When an N atom (in C4H10N; bonded to 2 C, and to Ti of the surface) of the adsorbed product of the step Ta(NtBu)(NEt2)3 → Ta(NtBu)(NEt2)2* + NEt2* on bare TiN(100) (coverage 0.86 per nm²) is calculated with RPBE ΔSCF on r²SCAN+rVV10 geometries (remark: its lab check passed, but had no case like this; the product may have lower forms; the hole is probably overscreened in this small cell), the N 1s core-level binding energy relative to E_F (calibrated against one experimental peak) is 397.82 eV and the XPS chemical shift of N 1s from the substrate component is 0.60 eV.
When Ge on La's site next to Zr on La's site in hexagonal La2O3 (P-3m1) (charge -2, atom: O with 1 Zr at 2.03 Å and 2 La at 2.32 to 2.33 Å, 2.0 Å from the defect) is calculated with HSE06 ΔSCF on r²SCAN geometries (remark: such values missed their lab check), the ΔE_B(O 1s) relative to the same site in the perfect lattice is -0.14 eV and the O 1s BE shift referenced to the mean over O sites in the pristine host is -0.01 eV.